Computed values

Compound; Symmetry; Functional; Lowest optical phonon frequency at Γ (imaginary shown as negative) [cm-1]
ordered Mg2.5Zn0.5Cu2; #123; MACE-MPA-0 (machine-learned potential); 66.07
Pd2Co5Fe; #156; r²SCAN; -60.14